DFT results

* the aqueous oxidation of the Si-Ge bond of SiH(OH)2-GeH3 (a cluster model of SiGe) by H2O2, 3 further explicit waters, etchant at 1 mol/L, multistep oxidation: ωB97M-V/C-PCM//B3LYP-D4 (remark: this method missed its lab check; in ωB97M-V/SMD it lies below a neighboring minimum, so is no barrier from that side) ΔG at 25 °C from the separated reactants to the first transition state (Si–O bond formation with hydrogen transfer) 72.5 kJ/mol, Gibbs energy ΔG at 25 °C of transition state 2 (2 hydrogen transfers) referenced to infinitely separated reactants 78.2 kJ/mol
* Si–O bond cleavage in SiF3-OSiH3 (SiO2 cluster model) by HO2⁻ in aqueous solution with the anion's O–O bond left intact, associative attack at 1 molar etchant, with 3 more water molecules included explicitly: ωB97M-V/SMD//B3LYP-D4 (remark: this method missed its lab check; no saddle was found, so a constrained structure stands in for it; in ωB97M-V/SMD it lies below a neighboring minimum, so is no barrier from that side) G_rel of the 1st TS (forming Si–O bond, 25 °C, zero at separated reactants) 16.5 kJ/mol